DFT results

According to mTASK, In2AlBSb4 (Amm2) has a D(E) averaged from about 0.2 eV below to about 0.2 eV above EF of 0.018 states/eV per atom.

According to r2SCAN, BaTa4O6 (P4/mmm) has a ΔHf of -2.69 eV per atom.

According to r2SCAN, Co3AgAl4 (P4/mmm) (at 1.5 GPa) has a volume change of -0.954 %.

At the HSE06 level, CdZn3Te4 (I-42m) shows a V/N of 30.5 Å^3/atom.

According to PET-OMat-S (machine-learned potential), CaAg5AlGa (Cmcm) has a V/N of 19.0 Å^3/atom.

At the TASK level, SrPbZn2O2S2 (P3m1) (-2.4% uniaxial strain along [11-20]) shows a calculated min. direct gap of 3.629 eV.

At the HSE06 level, Ag2HgSiSeTe3 (Cm) shows a mass per unit volume of 6.212 g/cc, a mean NN distance of 2.528 Å, a lattice parameter along the a axis of 8.910 Å, a cell parameter along the b axis of 8.769 Å, a length of lattice vector c of 7.580 Å and an angle β between the conventional lattice vectors a and c of 125.1 degrees.

At the r2SCAN level, InRuGa (Cmcm) (remark: doubtful) shows a cell parameter along the b axis of 9.123 Å and an average of the 14 shortest interatomic distances from the In site of 2.963 Å.

According to HSEsol, Hf3VC3N (Cm) (on the lattice of Ti3VC3N) has a calculated band-gap energy of 0.00 eV.

According to r2SCAN, A15 Ta3Sn (+3% uniaxial strain along [111], other dimensions held) has a D(E) averaged from about 0.2 eV below to about 0.2 eV above EF of 1.024 states/eV per atom, an E_strained − E_unstrained of 10.77 meV/atom and a σ (uniaxial, tension positive) of 5.932 GPa.

According to PBEsol, InGa2AlSb4 (C2) has a median optical transition energy of 2.901 eV.

According to r2SCAN, Cd3P2O8 (P-1) has a me* of 0.40 m₀.

At the HSE06 level, Si4Ge3Sn (Amm2) (at 4 GPa) shows a longest Sn bond length in the first coordination shell of 2.505 Å and a volume change of -4.495 %.

At the SOGGA level, InGaCrAlO6 (R3) (spins parallel) shows a largest single-site spin moment (m_max) of 2.773 μB.

According to vdW-DF-C09, SbBPAs (R3m) has a D(E) averaged from about 0.2 eV below to about 0.2 eV above EF of 0.233 states/eV per atom and a mean carrier speed at the Fermi energy of 12.62 10⁵ m/s.

According to optB88-vdW, anticotunnite magnesium germanide (remark: doubtful: it includes the strain energy of another functional's geometry) has an energy difference ΔE with respect to the Fm-3m phase of 73.50 meV/atom.